DFT results

compound & symmetry & case & functional & remark & result \\
\hline
MgRuN2 & R3m & (11-20) surface, 8.2 Å film & r2SCAN+rVV10 & - & valence band maximum below the vacuum level 3.9 eV \\
G-phase Ni$_{16}$Ta$_{6}$Si$_{7}$ & - & Ge substitutional on Si (GeSi) (site 1 of 2), substituted fraction x = 1/7 & PBE & doubtful: it includes the strain energy of another functional's geometry & substitution energy E$_{sub}$ 1.3 eV \\
TaWSTe$_{3}$ & Pm & - & MACE-MPA-0 (machine-learned potential) & - & elastic-constant Debye temperature T$_{D}$ 147.1 K \\
(010) Sn$_{2}$Pb$_{3}$Se$_{2}$Te$_{3}$ surface & Imm2 & 6.3 Å thick layer & PBEsol & - & valence band maximum below the vacuum level 4.0 eV \\